Computed values

Within DD-RSH-CAM, Ir on C's site in Si2CN4 in Aea2 is found to have a nearest-neighbor Ir-N distance (charge state +2) of 1.65 Å, an Ir off-site displacement, q = +2 of 1.05 Å, a nearest-neighbor Ir-N distance (charge state +1) of 1.68 Å, an Ir off-site displacement, q = +1 of 1.00 Å, a nearest-neighbor Ir-N distance (charge state 0) of 1.77 Å and an Ir off-site displacement, q = 0 of 1.08 Å.